formula; symmetry; system; method; remark; result
bixbyite In2O3; Ia-3; Zn on In's site, on the In site with 6 O neighbours at a mean 2.19 Å, net spin 1 μB at charge 0 and 0 μB at charge -1, in a metastable form at charge 0; DD-r²SCAN; the same atoms are lower as another defect; "(−/0) acceptor level above the valence band 1.30 eV; (−/0) acceptor level below the conduction band 2.22 eV"
α-aluminium oxide; No. 167; C–Mg defect pair (C_Al–Mg_Al), charge +1, spin 1/2, about C1 symmetry, nucleus: Mg with 6 O at 1.94 to 2.27 Å, part of the defect, 1.96 Å from the atom with the most spin; PBEsol on HSE06 geometries; the isotropic part lacks core polarization; "²⁵Mg Fermi contact term a_iso 2.52 MHz; ²⁵Mg axial hyperfine parameter b (A∥ = a + 2b) -0.26 MHz"
H-decorated V_O near the interface of SiO2 on the polar faces of 4H-polytype SiC; -; 5.0 Å into the amorphous SiO2 from interface 1, the Si face, (0001), of 4H-SiC against SiO2; HSE06; "one site in one model; one charge is only metastable; the passivant doesn't stay bonded at the defect; its depth differs with its charge; this method missed its lab check"; "E(+3/+1) − EV in terms of the 4H-SiC valence band edge -0.83 eV; E(+2/+1) − EV in terms of the 4H-SiC valence band edge -1.95 eV"
trimethylsilane molecule on a clean Al(111) surface; -; coverage 0.91 per nm², intact; r²SCAN+rVV10; some Bader basins are ill defined; Q_Bader(adsorbate), net -0.08 e
gas-phase formation of Co(OOH)(CO)3 and CH3CHCH2 from Co(CH2CHCH2)(CO)3 and H2O2 by protonolysis; -; -; transition-state theory with Eckart tunneling on PW6B95-D3(BJ)//ωB97X-D3(BJ); "the same calculation in ωB97M-V missed its lab check on rates; needs a change of spin, so may be far slower; another path, which needs no crossing of spins, may set the rate"; "log10 of the high-pressure-limit rate constant (cm³ molecule⁻¹ s⁻¹) for the triplet pathway at 100 °C -25.0; log10 of the high-pressure-limit rate constant (cm³ molecule⁻¹ s⁻¹) for the triplet pathway at 200 °C -22.4; log10 of the high-pressure-limit rate constant (cm³ molecule⁻¹ s⁻¹) for the triplet pathway at 300 °C -20.6; log10 of the high-pressure-limit rate constant (cm³ molecule⁻¹ s⁻¹) for the triplet pathway at 400 °C -19.3"
bare α-quartz SiO2(0001), closed by siloxane bridges; -; reaction ZrCp(NMe2)3 → Zr(C5H5)(NMe2)2* + NMe2* (dissociative adsorption), 1.44 nm² cell; HSE06-D3(BJ)//r²SCAN+rVV10; not checked against measurements; adsorption energy E_ads of the reactant (negative = exothermic) -0.84 eV
aluminium nitride; -; Se dopant on a N site (Se_N), net spin 0 μB at charge +1 and 1 μB at charge 0; r2SCAN; "from an extrapolated curve; such values missed their lab check"; "relaxation energy in charge state 0, from the equilibrium geometry of charge state +1 1.21 eV; Huang–Rhys factor S for relaxation in charge state 0 from the geometry of charge state +1 22"
film of HfO2 on SiO2-covered Si(001); -; "Si dangling bond (backed by two Si and one O) with added NH2 (charge 0; 0.2 Å into the amorphous SiO2 from the Si/SiO2 interface at the channel's upper face; nearest its centre are N at 0.2 Å, H at 1.1 Å and H at 1.1 Å) in a stack"; PBEsol on HSE06 geometries; "atoms' shifts narrowly missed their lab check; one small model of the interface"; "initial-state Si 2p binding energy shift due to the defect, for a single atom 1.5 Å from the defect centre 0.08 eV; initial-state O 1s binding energy shift due to the defect, for a single atom 2.8 Å from the defect centre -0.07 eV; defect-induced O 1s core-level binding energy shift (initial-state approximation, single atom at 2.9 Å from the defect centre, lower-valued of 2 groups there) 0.00 eV; defect-induced ΔEB(O 1s) (initial state, one atom 2.9 Å from the defect center, higher of 2 distinct values there) 0.08 eV; initial-state Si 2p binding energy shift due to the defect, for a single atom 3.0 Å from the defect centre -0.12 eV; initial-state O 1s binding energy shift due to the defect, for a single atom 3.1 Å from the defect centre 0.12 eV"
bare anatase TiO2(101); -; ordered monolayer of the phosphonic acid C6H6F9O3P (R-PO(OH)2 → RPO3H* + H*, R = 1H,1H,2H,2H-perfluorohexyl, H* on a surface anion), 2.07 molecules per nm², 2 per cell; optB88-vdW on rev-vdW-DF2 geometries; "this kind of calculation missed its lab check; such changes were mostly too negative"; WF shift vs. uncoated substrate (flat-band vacuum-level step) -0.15 eV
second transition structure in the aqueous cleavage of the Ge-Si bond of Ge(SiH3)3-SiH3 (a cluster model of SiGe) by OH⁻ in the presence of N(CH3)4⁺; -; "3 further explicit waters, etchant at 1 mol/L, its parts already together, direct path with no adduct; at this point: H transfer"; B3LYP-D4/C-PCM; -; "r(Ge–Si_leaving) 4.124 angstrom; magnitude of the imaginary vibrational frequency 1240 cm⁻¹"
WC; P-6m2; dissolved Ta, rich limits set by the pure elements or spontaneous vacancies, ignoring other compounds; optB86b-vdW on r²SCAN geometries; "not checked against measurements; this route is in doubt"; "equilibrium activation energy for diffusion by the interstitial mechanism, relative to its most stable site (W-rich limit) 14.96 eV; equilibrium activation energy for diffusion by the interstitial mechanism, relative to its most stable site (C-rich limit) 15.45 eV"
formation of [Ca(C3H2O4)(OH)(H2O)5]⁻ from aqueous [Ca(C3H2O4)(H2O)7] with release of H2O and H⁺; -; ligand, in any protonation state: malonate; ωB97M-V/C-PCM//B3LYP-D4 with no outer waters and a literature proton hydration energy; the same calculation in ωB97M-V/SMD missed its lab check; pKa (25 °C) 15.6